{"formula": "dissociation of adsorbed Al(CH3)3Cl into adsorbed Al(CH3)3 and Cl on Ru(0001)", "xc": "harmonic transition-state theory on r2SCAN+rVV10//rev-vdW-DF2", "remark": "the same calculation in rev-vdW-DF2 missed its lab check on barriers; the barrier may be far too high, as the path may not begin at the reactant's lowest pose; further bonds break past the saddle", "log10 of the backward rate constant in site⁻¹ s⁻¹ at 300 °C and unit coverages": 0.5}